DFT results

PET-OMAD-S (machine-learned potential) run on Al3 As2 Bi1 Ga1 P1 (Cm) finished: polycrystalline shear modulus in the Voigt-Reuss-Hill approximation = 30.28 GPa, E_Hill = 77.82 GPa, maximum phonon frequency at Γ (simulation cell) = 374.0 cm-1, formation energy referenced to the R3m phases of GaAl3P3Bi and GaAl3As3Bi = 2.028 meV atom⁻¹, Poisson's ratio ν_H in the Hill approximation = 0.285, longitudinal wave velocity of the polycrystalline aggregate = 4.655 km/s
PET-MAD-S 1.6+D3(BJ) (machine-learned potential) run on Mg1 S1 Se3 Ta2 (Pmn21) finished: polycrystalline shear modulus in the Voigt-Reuss-Hill approximation = 55.23 GPa, E_Hill = 135.3 GPa, maximum phonon frequency at Γ (simulation cell) = 382.2 cm-1, formation energy referenced to the Pnnm phases of MgTa2S4 and MgTa2Se4 = 13.18 meV atom⁻¹, Poisson's ratio ν_H in the Hill approximation = 0.225, longitudinal wave velocity of the polycrystalline aggregate = 4.436 km/s
PET-OMat-S (machine-learned potential) run on S2 Te2 Zr5 (C2/m) finished: polycrystalline shear modulus in the Voigt-Reuss-Hill approximation = 39.15 GPa, E_Hill = 98.81 GPa, maximum phonon frequency at Γ (simulation cell) = 301.0 cm-1, formation energy referenced to the I4/m phases of Zr5Te4 and Zr5S4 = -5.892 meV atom⁻¹, Poisson's ratio ν_H in the Hill approximation = 0.262, longitudinal wave velocity of the polycrystalline aggregate = 4.381 km/s
PET-OMAD-S (machine-learned potential) run on Cu1 Y3 Zn2 (P4/mmm) finished: polycrystalline shear modulus in the Voigt-Reuss-Hill approximation = 31.11 GPa, E_Hill = 80.20 GPa, c11 = 92.86 GPa, c12 = 48.25 GPa, c13 = 49.53 GPa, c33 = 90.02 GPa
MACE-MPA-0 (machine-learned potential) run on Ba2 Ca1 O6 Sr3 (C2) finished: polycrystalline shear modulus in the Voigt-Reuss-Hill approximation = 46.82 GPa, E_Hill = 116.8 GPa, maximum phonon frequency at Γ (simulation cell) = 402.8 cm-1, formation energy referenced to the C2/m phases of Sr5CaO6 and Ba5CaO6 = 19.70 meV atom⁻¹, Poisson's ratio ν_H in the Hill approximation = 0.248, longitudinal wave velocity of the polycrystalline aggregate = 5.252 km/s
MACE-MPA-0 (machine-learned potential) run on Co6 Cu1 (C2/m) finished: polycrystalline shear modulus in the Voigt-Reuss-Hill approximation = 93.84 GPa, E_Hill = 241.9 GPa, Poisson's ratio ν_H in the Hill approximation = 0.289, longitudinal wave velocity of the polycrystalline aggregate = 5.945 km/s, isotropic aggregate V_S = 3.239 km/s, Debye temperature from elastic constants = 482.7 K
PET-OMat-S (machine-learned potential) run on In3Ga3P2As4 (Pm) finished: polycrystalline shear modulus in the Voigt-Reuss-Hill approximation = 32.17 GPa, E_Hill = 81.21 GPa, maximum phonon frequency at Γ (simulation cell) = 315.1 cm-1, formation energy referenced to the Pm phases of In3PAs2 and Ga3PAs2 = 20.59 meV atom⁻¹, Poisson's ratio ν_H in the Hill approximation = 0.262, H_V (empirical estimate) = 4.857 GPa
PET-OMAD-S (machine-learned potential) run on CaPtPdGa2 (P4/nmm) finished: polycrystalline shear modulus in the Voigt-Reuss-Hill approximation = 19.61 GPa, E_Hill = 55.23 GPa, c11 = 118.5 GPa, c12 = 77.15 GPa, c13 = 100.7 GPa, c33 = 137.8 GPa
MACE-MPA-0 (machine-learned potential) run on La3 Sn4 Y1 (Cm) finished: polycrystalline shear modulus in the Voigt-Reuss-Hill approximation = 26.29 GPa, E_Hill = 67.89 GPa, maximum phonon frequency at Γ (simulation cell) = 141.7 cm-1, formation energy referenced to the Cmcm phases of LaSn and YSn = 15.51 meV atom⁻¹, Poisson's ratio ν_H in the Hill approximation = 0.291, longitudinal wave velocity of the polycrystalline aggregate = 3.697 km/s
PET-OMat-S+D3(BJ) (machine-learned potential) run on Br6 Cr1 Li1 Rb2 (P-3m1) finished: polycrystalline shear modulus in the Voigt-Reuss-Hill approximation = 5.13 GPa, E_Hill = 13.86 GPa, c11 = 32.63 GPa, c12 = 10.59 GPa, c13 = 3.89 GPa, c33 = 37.10 GPa
MACE-MPA-0 (machine-learned potential) run on Co2 Ga1 Ge2 (P-3m1) finished: polycrystalline shear modulus in the Voigt-Reuss-Hill approximation = 60.39 GPa, E_Hill = 159.3 GPa, c11 = 214.0 GPa, c12 = 92.45 GPa, c13 = 107.4 GPa, c33 = 296.1 GPa
MACE-MPA-0 (machine-learned potential) run on Co3 Fe1 La4 N4 Sn4 (I-42m) finished: polycrystalline shear modulus in the Voigt-Reuss-Hill approximation = 19.49 GPa, E_Hill = 54.74 GPa, maximum phonon frequency at Γ (simulation cell) = 418.9 cm-1, formation energy referenced to the P4/nmm phases of LaCoSnN and LaFeSnN = 12.01 meV atom⁻¹, Poisson's ratio ν_H in the Hill approximation = 0.405, longitudinal wave velocity of the polycrystalline aggregate = 4.000 km/s
PET-OMat-S (machine-learned potential) run on ordered Hf0.5Zr0.5TaSi (I4mm) finished: polycrystalline shear modulus in the Voigt-Reuss-Hill approximation = 72.01 GPa, E_Hill = 187.1 GPa, c11 = 212.0 GPa, c12 = 173.2 GPa, c13 = 78.86 GPa, c33 = 314.0 GPa
GGA-PBEsol run on Ag1 Bi1 F4 (P4/mmm) finished: polycrystalline shear modulus in the Voigt-Reuss-Hill approximation = 23.57 GPa, E_Hill = 64.39 GPa, c11 = 136.8 GPa, c12 = 69.55 GPa, c13 = 53.56 GPa
DFT-LDA run on Br2 Cl2 I2 Rb2 Te1 (C2/m) finished: polycrystalline shear modulus in the Voigt-Reuss-Hill approximation = 9.44 GPa, E_Hill = 25.16 GPa, formation energy referenced to the I4/m phases of Rb2TeBr4I2 and Rb2TeCl4I2 = -1.031 meV atom⁻¹, Poisson's ratio ν_H in the Hill approximation = 0.333, longitudinal wave velocity of the polycrystalline aggregate = 2.869 km/s, isotropic aggregate V_S = 1.435 km/s
PET-OMat-S+D3(BJ) (machine-learned potential) run on Ge1 Te6 Ti1 (C2/m) finished: polycrystalline shear modulus in the Voigt-Reuss-Hill approximation = 15.41 GPa, E_Hill = 38.98 GPa, Poisson's ratio ν_H in the Hill approximation = 0.265
r²SCAN run on ordered LiIn2BiSe0.5S1.5 (C2) finished: polycrystalline shear modulus in the Voigt-Reuss-Hill approximation = 15.75 GPa, E_Hill = 41.22 GPa, formation energy referenced to the I-4m2 phases of LiIn2BiSe2 and LiIn2BiS2 = 0.463 meV atom⁻¹, Poisson's ratio ν_H in the Hill approximation = 0.309, longitudinal wave velocity of the polycrystalline aggregate = 3.285 km/s, isotropic aggregate V_S = 1.729 km/s
MACE-MPA-0 (machine-learned potential) run on Fe1 Ga12 Ni3 (Amm2) finished: polycrystalline shear modulus in the Voigt-Reuss-Hill approximation = 38.96 GPa, E_Hill = 101.2 GPa, maximum phonon frequency at Γ (simulation cell) = 290.9 cm-1, formation energy referenced to the P42/mnm phases of NiGa3 and FeGa3 = -1.582 meV atom⁻¹, Poisson's ratio ν_H in the Hill approximation = 0.299, longitudinal wave velocity of the polycrystalline aggregate = 4.462 km/s
MACE-MPA-0 (machine-learned potential) run on Al1 Lu1 O8 Ta2 (P2) finished: polycrystalline shear modulus in the Voigt-Reuss-Hill approximation = 63.53 GPa, E_Hill = 170.7 GPa, maximum phonon frequency at Γ (simulation cell) = 799.3 cm-1, Poisson's ratio ν_H in the Hill approximation = 0.343, longitudinal wave velocity of the polycrystalline aggregate = 5.670 km/s, isotropic aggregate V_S = 2.769 km/s
MACE-MPA-0 (machine-learned potential) run on In1 Lu2 N5 Sc2 (C2) finished: polycrystalline shear modulus in the Voigt-Reuss-Hill approximation = 139.8 GPa, E_Hill = 336.5 GPa, maximum phonon frequency at Γ (simulation cell) = 620.5 cm-1, Poisson's ratio ν_H in the Hill approximation = 0.203, longitudinal wave velocity of the polycrystalline aggregate = 6.703 km/s, isotropic aggregate V_S = 4.092 km/s
r²SCAN run on O6 Ru2 Sr1 (P63/mcm) finished: polycrystalline shear modulus in the Voigt-Reuss-Hill approximation = 35.32 GPa, E_Hill = 95.23 GPa, c11 = 213.6 GPa, c12 = 143.9 GPa, c13 = 58.88 GPa, c33 = 104.2 GPa
Stillinger-Weber (force field) run on ordered HgSe0.5S0.5 (Cm) finished: polycrystalline shear modulus in the Voigt-Reuss-Hill approximation = 21.29 GPa, E_Hill = 57.06 GPa, maximum phonon frequency at Γ (simulation cell) = 337.7 cm-1, formation energy referenced to the P63mc phases of HgSe and HgS = 4.384 meV atom⁻¹, Poisson's ratio ν_H in the Hill approximation = 0.340, longitudinal wave velocity of the polycrystalline aggregate = 3.312 km/s
GGA-PBEsol run on Cl1 Hg1 Tl1 (P4/nmm) finished: polycrystalline shear modulus in the Voigt-Reuss-Hill approximation = 7.48 GPa, E_Hill = 20.34 GPa, c11 = 35.55 GPa, c12 = 29.13 GPa, c13 = 14.68 GPa, c33 = 32.60 GPa
PET-MAD-S 1.6 (machine-learned potential) run on Ti3B3N (Cmcm) finished: polycrystalline shear modulus in the Voigt-Reuss-Hill approximation = 180.5 GPa, E_Hill = 416.6 GPa, Poisson's ratio ν_H in the Hill approximation = 0.154, longitudinal wave velocity of the polycrystalline aggregate = 9.604 km/s, isotropic aggregate V_S = 6.141 km/s, Debye temperature from elastic constants = 951.2 K